Calculated properties

Calculations on the surface reaction SiI₃CH₂CHCH₂* → SiI₂CH₂CHCH₂* + I* on the Si-terminated IrSi(011) surface (axes b < a < c) with harmonic transition-state theory on r2SCAN+rVV10//rev-vdW-DF2 (remark: the same calculation in rev-vdW-DF2 missed its lab check on barriers) yield a log10 of the forward rate constant in s⁻¹ (200 °C) of 5.0, a log10 of the forward rate constant in s⁻¹ (300 °C) of 6.4, a log10 of the forward rate constant in s⁻¹ (400 °C) of 7.4, a log10 of the backward rate constant in s⁻¹ (300 °C, per site at unit coverages) of -11.0 and a log10 of the reaction probability per collision from the gas (300 °C) of 0.0.
With harmonic transition-state theory on RPBE//rev-vdW-DF2, we obtain for the reaction CH3C* → CH2C* + H* on Si-terminated MnP-type RhSi(011) (axes b < a < c) a log10 of the forward rate constant in s⁻¹ (200 °C) of 5.9, a log10 of the forward rate constant in s⁻¹ (300 °C) of 7.0, a log10 of the forward rate constant in s⁻¹ (400 °C) of 7.9 and a log10 of the backward rate constant in s⁻¹ (300 °C, per site at unit coverages) of 6.1.
Calculations on MoCl(ads) → Mo(ads) + Cl(ads) on I-covered Mo(110) (6.2 I atoms/nm²) (periodic surface cell of 1.12 square nanometres) with harmonic transition-state theory on RPBE//rev-vdW-DF2 (remark: the barrier may be too high, as the path starts above the reactants' lowest state) yield a log10 of the forward rate constant in s⁻¹ (200 °C) of 3.2, a log10 of the forward rate constant in s⁻¹ (300 °C) of 4.8, a log10 of the forward rate constant in s⁻¹ (400 °C) of 5.8 and a log10 of the backward rate constant in s⁻¹ (300 °C, per site at unit coverages) of 4.6.
Calculations on the reaction Al(Me-amd)* → Al* + Me-amd* on Ru(10-15) (Me-amd: N,N'-dimethylacetamidinate) with harmonic transition-state theory on optB88-vdW//rev-vdW-DF2 (remark: the same calculation in rev-vdW-DF2 missed its lab check on barriers) yield a log10 of the forward rate constant in s⁻¹ (200 °C) of 10.1, a log10 of the forward rate constant in s⁻¹ (300 °C) of 10.7, a log10 of the forward rate constant in s⁻¹ (400 °C) of 11.1 and a log10 of the backward rate constant in s⁻¹ (300 °C, per site at unit coverages) of 7.6.
With harmonic transition-state theory on r2SCAN+rVV10//rev-vdW-DF2, we obtain for the elementary step *Al(CH₃CH(CH₂)CH₃)2 → *Al(CH₃CH(CH₂)CH₃) + *CH₃CH(CH₂)CH₃ over the Al–Rh-terminated RhAl (110) facet (remark: the same calculation in rev-vdW-DF2 missed its lab check on barriers) a log10 of the forward rate constant in s⁻¹ (200 °C) of 8.4, a log10 of the forward rate constant in s⁻¹ (300 °C) of 9.1, a log10 of the forward rate constant in s⁻¹ (400 °C) of 9.6 and a log10 of the backward rate constant in s⁻¹ (300 °C, per site at unit coverages) of 9.3.
Calculations on the reaction H2* → 2 H* on Ni-terminated δ-Ni2Si(100) (axes b < a < c) with harmonic transition-state theory on rev-vdW-DF2 (remark: this method missed its lab check on barriers) yield a log10 of the forward rate constant in s⁻¹ (200 °C) of 9.3, a log10 of the forward rate constant in s⁻¹ (300 °C) of 10.0, a log10 of the forward rate constant in s⁻¹ (400 °C) of 10.5, a log10 of the backward rate constant in s⁻¹ (300 °C, per site at unit coverages) of 10.1 and a log10 of the reaction probability per collision from the gas (300 °C) of -0.3.
With harmonic transition-state theory on RPBE//rev-vdW-DF2, we obtain for the reaction Rh(EtCp)(cod)* → Rh(cyclo[C(CHCH3)CHCHCHCH])(cod)* + H* on Rh(111) precovered with 1.3 (EtCp) per nm² (1.57 nm² cell, cod: 1,5-cyclooctadiene) (remark: may be too fast, as any rise to the separated fragments isn't counted; the reactant is unbound in this method, so this means little) a log10 of the forward rate constant in s⁻¹ (200 °C) of 1.3, a log10 of the forward rate constant in s⁻¹ (300 °C) of 3.3 and a log10 of the forward rate constant in s⁻¹ (400 °C) of 4.8.
With harmonic transition-state theory on RPBE//rev-vdW-DF2, we obtain for the reaction NH* + O* → OH* + N* on Ru/Si-terminated CsCl-type RuSi(110) a log10 of the forward rate constant in s⁻¹ (200 °C, per site at unit coverages) of 2.6, a log10 of the forward rate constant in s⁻¹ (300 °C, per site at unit coverages) of 4.5, a log10 of the forward rate constant in s⁻¹ (400 °C, per site at unit coverages) of 5.8 and a log10 of the backward rate constant in s⁻¹ (300 °C, per site at unit coverages) of 6.3.
Calculations on SiHF₂_ads → SiHF_ads + F_ads on silicon-terminated tetragonal MoSi₂(112) with harmonic transition-state theory on optB88-vdW//rev-vdW-DF2 (remark: the same calculation in rev-vdW-DF2 missed its lab check on barriers; the saddle is mainly another motion than the bond's breaking) yield a log10 of the forward rate constant in s⁻¹ (200 °C) of 7.1, a log10 of the forward rate constant in s⁻¹ (300 °C) of 8.0, a log10 of the forward rate constant in s⁻¹ (400 °C) of 8.6 and a log10 of the backward rate constant in s⁻¹ (300 °C, per site at unit coverages) of 7.2.
Calculations on the reaction Hacac* → acac* + H* on Al/Ir-terminated IrAl(110) (Hacac: acetylacetone (enol), acac: acetylacetonate) with harmonic transition-state theory on optB88-vdW//rev-vdW-DF2 (remark: the same calculation in rev-vdW-DF2 missed its lab check on barriers) yield a log10 of the forward rate constant in s⁻¹ (200 °C) of 10.1, a log10 of the forward rate constant in s⁻¹ (300 °C) of 10.5, a log10 of the forward rate constant in s⁻¹ (400 °C) of 10.9, a log10 of the backward rate constant in s⁻¹ (300 °C, per site at unit coverages) of 4.2 and a log10 of the reaction probability per collision from the gas (300 °C) of 0.0.
With harmonic transition-state theory on RPBE//rev-vdW-DF2, we obtain for breakdown of CH₃N(C)CHC already adsorbed on Al/Co-terminated CoAl(110) into CH₃NC* and CHC* (remark: the program warned about an electronic state; a much lower path may exist) a log10 of the forward rate constant in s⁻¹ (200 °C) of -2.0, a log10 of the forward rate constant in s⁻¹ (300 °C) of 0.7 and a log10 of the forward rate constant in s⁻¹ (400 °C) of 2.6.
Calculations on the surface reaction CCCC_ads → CCC_ads + C_ads at the Ni/Si-terminated (111) surface of NiSi with harmonic transition-state theory on optB88-vdW//rev-vdW-DF2 (remark: the same calculation in rev-vdW-DF2 missed its lab check on barriers; the saddle has no imaginary mode on a rigid slab; the surface itself rearranges; the barrier may be too low, as DFT didn't follow the whole path; the barrier may be far too high, as the path may not begin at the reactant's lowest pose) yield a log10 of the forward rate constant in s⁻¹ (200 °C) of -4.1, a log10 of the forward rate constant in s⁻¹ (300 °C) of -1.1 and a log10 of the forward rate constant in s⁻¹ (400 °C) of 1.0.
Calculations on C₂H₄(ads) → 2 CH₂(ads) on Ni(111) with harmonic transition-state theory on optB88-vdW//rev-vdW-DF2 (remark: the same calculation in rev-vdW-DF2 missed its lab check on barriers) yield a log10 of the forward rate constant in s⁻¹ (200 °C) of 2.9, a log10 of the forward rate constant in s⁻¹ (300 °C) of 4.6, a log10 of the forward rate constant in s⁻¹ (400 °C) of 5.9, a log10 of the backward rate constant in s⁻¹ (300 °C, per site at unit coverages) of 7.7 and a log10 of the reaction probability per collision from the gas (300 °C) of -3.1.
Calculations on the reaction Mo((CH3)3CNH)((CH3)3CN)(NH3)* → Mo((CH3)3CN)(NH3)* + (CH3)3CNH* on Mo/N-terminated β-Mo2N(001) with harmonic transition-state theory on rev-vdW-DF2 (remark: this method missed its lab check on barriers; the program warned about an electronic state) yield a log10 of the forward rate constant in s⁻¹ (200 °C) of 1.1, a log10 of the forward rate constant in s⁻¹ (300 °C) of 3.2, a log10 of the forward rate constant in s⁻¹ (400 °C) of 4.7 and a log10 of the backward rate constant in s⁻¹ (300 °C, per site at unit coverages) of 9.3.
With harmonic transition-state theory on RPBE//rev-vdW-DF2, we obtain for the reaction AlBr* + H* → Al* + HBr* on Al-terminated γ-TiAl(110) (remark: may include the slab's own magnetism; only an estimate, as no saddle converged) a log10 of the forward rate constant in s⁻¹ (200 °C, per site at unit coverages) of -11.5, a log10 of the forward rate constant in s⁻¹ (300 °C, per site at unit coverages) of -7.1, a log10 of the forward rate constant in s⁻¹ (400 °C, per site at unit coverages) of -4.0 and a log10 of the backward rate constant in s⁻¹ (300 °C, per site at unit coverages) of 12.7.
Calculations on the reaction SiCl3* → SiCl2* + Cl* on Cu(111) with harmonic transition-state theory on r2SCAN+rVV10//rev-vdW-DF2 (remark: the same calculation in rev-vdW-DF2 missed its lab check on barriers) yield a log10 of the forward rate constant in s⁻¹ (200 °C) of 10.9, a log10 of the forward rate constant in s⁻¹ (300 °C) of 11.3, a log10 of the forward rate constant in s⁻¹ (400 °C) of 11.5 and a log10 of the backward rate constant in s⁻¹ (300 °C, per site at unit coverages) of 9.1.